Computed values

According to optB88-vdW//rev-vdW-DF2, the reaction Cu(hfac)(cod)(g) + 1/2 CH3CH2OH(g) → Cu(s) + Hhfac(g) + cod(g) + 1/2 CH3CHO(g) (Hhfac: hexafluoroacetylacetone (enol), cod: 1,5-cyclooctadiene, hfac: hexafluoroacetylacetonate) (remark: this method missed its lab check, putting depositions too far uphill) has a ΔE_elec of reaction of 0.53 eV, a ΔG at 200 °C with each gas at 1 bar of -0.41 eV, a ΔG at 300 °C with each gas at 1 bar of -0.58 eV and a ΔG at 400 °C with each gas at 1 bar of -0.75 eV. According to rev-vdW-DF2, Ru on Se's site in free-standing monolayer 2H-MoSe2 has a stable charge state at midgap Fermi level of 0.00 e. According to r2SCAN+rVV10, polar Pca2₁ ZrO2 containing Tm on 6.25% of cation sites together with compensating O-site vacancies on 1.56% of O sites (stress-free, one quasi-random Zr30Tm2O63 cell, uniform polarization reversal with the polar and spacer layers swapping roles) (remark: not checked against measurements) has a polarisation switching barrier of 33.1 meV per formula unit, an energy difference between the reversed and initial states at fixed dopant positions of 14.7 meV per formula unit and a half the switched polarization along c of 48.1 μC cm⁻². At the r2SCAN ΔSCF level, a Ga atom (neighbours O at 1.87, 1.92, 1.96 and 2.00 Å; H at 1.70 Å; nearest metal In at 3.05 Å; 1.7 Å from the defect) at an O vacancy with one H 2.7 Å away (charge -1; as H on metal; the missing O was bonded to 1 In and 2 Ga; the metals nearest to the vacant site are Ga at 0.8 Å, In at 2.3 Å, Ga at 2.8 Å, Ga at 3.2 Å and Ga at 3.5 Å) in amorphous In-Ga-O with In:Ga = 1:2 (remark: not checked against measurements; a learned potential made the glass; metals trap two of the electrons, and in HSE06 such forms are almost never as stable as charge +1; without the cell's charged background, about 0.2 eV higher per unit of positive charge) shows a ΔBE(Ga 2p) relative to the Ga mean in the defect-free film of -0.28 eV. According to r2SCAN, a Zn atom (bonded to 4 O; 3.25 Å from the defect) at interstitial H (charge +1; as a hydroxyl; nearest metals Ga at 2.5 Å, Zn at 2.6 Å, Ga at 3.2 Å, Zn at 3.3 Å and Ga at 3.3 Å) in amorphous Ga-Zn-O with Ga:Zn = 2:1 (remark: such values missed their lab check; a learned potential made the glass; includes a lasting rearrangement of the glass; the sign means little, as η is near 1) has a ⁶⁷Zn NQCC (C_Q) of 12.8 MHz and an asymmetry parameter η of the electric field gradient tensor of 0.91. At the r2SCAN level, Rh_{i} in cubic HfC (Fm-3m) (remark: not checked against measurements; it pushes an atom of C off its site) shows a dissolution energy of Rh, referenced to bulk Rh of 7.43 eV. At the RPBE//r2SCAN+rVV10 level, the etch step *W + *I → WI(g) (the W is an adatom, and takes I from the terrace) on (110) surface of tungsten carrying 0.9 I per nm² on the terrace (1.13 nm² cell) (remark: not checked against measurements; the open-shell product is less sure) shows an energy of reaction with the products at infinite separation of 6.42 eV and a reaction energy of the product desorption step of 6.27 eV. According to r2SCAN, polar Pca2₁ Hf0.5Zr0.5O2 containing Zn on 3.12% of cation sites together with compensating O-site vacancies on 1.56% of O sites ((111) film at 0% biaxial strain, one quasi-random Zr16Hf15ZnO63 cell, uniform polarization reversal with oxygen crossing the cation planes, through Pbcm) (remark: the same calculation in r2SCAN+rVV10 missed its lab check; real films switch at far lower fields) has a homogeneous-switching coercive field from the path's steepest slope, forward of 16.5 MV/cm and a backward intrinsic coercive field (maximum-slope estimate from the switching path) of 16.0 MV/cm. At the r2SCAN level, the recoil ejection of H from the surface of rearranged form of amorphous HfO2 with F, then modified (added HF: 5.0 per nm²) (kick along the outward normal to the H atom, which has 1 H-F bond to the surface and lies 2.36 Å below the highest atom, 1.19 nm² cell at 0 K) (remark: not checked against measurements; a learned potential made the glass) shows an energy required to fully detach neutral H without re-optimisation of any atomic positions of 6.18 eV. According to PBEsol, the band of the Hf-Cl stretch of Cl bonded to Hf (the lower in wavenumber of 2 such; one mode per cell) at the reacting site after the step O-HfCl3* + N2H4 → O-HfCl2(NHNH2)* + HCl (earlier: HfCl4 binds at O-H and loses Cl as HCl) on hydroxylated α-cristobalite SiO2(101) (single silanols, 4.9 OH/nm²) (1.6 nm² cell) (remark: not checked against measurements; another conformer than in r2SCAN+rVV10; the product may have lower forms; less sure, as it couples to atoms that were held) has an infrared intensity per cell for polarization perpendicular to the surface of 2.4 km/mol. At the PBEsol level, diffusion of the interstitial H along the coincidence interface of Al-terminated θ-CuAl2(001) with O-terminated α-quartz SiO2(0001) (matched at 3:5 surface cells, rotated by 15°, SiO2 strained by 3.5% and -0.4%) (remark: the same calculation in r2SCAN missed its lab check; an idealized interface) shows an energy barrier to migration along [010] of 0.94 eV, an energy barrier to migration along [-100] of 0.94 eV, an excess migration barrier over bulk for the easiest direction of 0.93 eV and a migration barrier in the easiest direction minus the bulk's, plus the segregation energy of 0.26 eV. According to HSE06, F_{O}–Ga_{Al} in theta-Al2O3 (C2/m) (in its lowest form at each charge) (remark: the pair may not be bound; not checked against measurements) has an algebraically smallest eigenvalue of P_ij, the elastic dipole tensor, in the +1 charge state with E_F at the valence-band edge (positive if the crystal expands) of 3.8 eV, an intermediate principal double-force moment of the defect (elastic dipole, positive = expansive), charge +1, Fermi level at the top of the valence band of 5.3 eV and a P_max(q = +1, E_F = E_VBM), largest eigenvalue of the elastic dipole tensor (positive = expansion) of 5.7 eV.